HSE06 run on C-type yttria, germanium replacing yttrium neighboring germanium replacing yttrium, charge +1, spin 1/2, on the Y site with 6 O at a mean 2.28 Å and the Y site with 6 O at a mean 2.28 Å, about C1 symmetry, nucleus: Y with 6 O at 2.22 to 2.48 Å, 3.69 Å from the atom with the most spin (remark: this charge is never the stable one; the isotropic part lacks core polarization) finished: smallest-magnitude principal value of the ⁸⁹Y hyperfine tensor = -6.47 MHz, ⁸⁹Y HFC principal value (middle in magnitude) = -6.52 MHz, ⁸⁹Y hyperfine A-tensor eigenvalue of largest magnitude = -8.67 MHz